clean Ru(0001), reaction NiCp2 → C10H9Ni* + H* (by C-H scission; NiCp2 = bis(cyclopentadienyl)nickel), A = 1.01 nm² per cell
functional: rev-vdW-DF2//r²SCAN+rVV10
remark: not checked against measurements
E(adsorbed products) − E(separated reactants), with the surface annealed: -4.29 eV

reaction Pt(MeCp)(CH3)3* → Pt(MeCp)(CH2)(CH3)2* + H* on Pt(111)
functional: RPBE//rev-vdW-DF2
remark: this method puts whole depositions too far uphill
Δ$_{r}$E for separately adsorbed species: -0.49 eV

BH$_{3}$* → BH$_{2}$* + H* on Mo(110) precovered with 7.1 F/nm², in-plane cell area 1.12 nm²
functional: rev-vdW-DF2
remark: not checked against measurements; the layer rearranges into a higher form than its reference, and a lower one may exist
Δ$_{r}$E for separately adsorbed species: -0.10 eV

the reaction CF3C(O)2CHC(CF3)O* → hfac* + O* on Rh(111), hfac: hexafluoroacetylacetonate
functional: RPBE//rev-vdW-DF2
remark: not checked against measurements
Δ$_{r}$E for separately adsorbed species: -0.65 eV

amorphous SiO$_{2}$ surface with an OH density of 4.1 nm⁻², reaction APTES → C9H22NO3Si* + H* (by N-H scission, opening one of the surface's Si-O bonds; APTES = (3-aminopropyl)triethoxysilane), A = 1.45 nm² per cell
functional: HSE06-D3(BJ)//r²SCAN+rVV10
remark: not checked against measurements; one patch of a glass that a learned potential made; the slab has a lower form
ΔE, separated reactants → adsorbed products: -1.45 eV

dissociation of adsorbed SiH$_{3}$ into SiH$_{2}$* and H* on Si-terminated NiSi$_{2}$(111)
functional: r²SCAN+rVV10//rev-vdW-DF2
remark: not checked against measurements
Δ$_{r}$E for separately adsorbed species: -0.04 eV

otherwise hydrogen-terminated Si(001) 2x1 surface with non-rebonded SB-type steps, reaction GaCl3(g) → GaCl2* + Cl* (dissociative adsorption) at two neighbouring atoms of a step's edge (bare Si and bare Si), A = 4.73 nm² per surface cell
functional: rev-vdW-DF2//r²SCAN+rVV10
remark: not checked against measurements
energy of reaction, from isolated reactants to product: -2.91 eV

reaction CH* → C* + H* on Si-terminated C49-TiSi2(021) (axes a < c < b)
functional: RPBE//rev-vdW-DF2
remark: not checked against measurements
Δ$_{r}$E for separately adsorbed species: 0.30 eV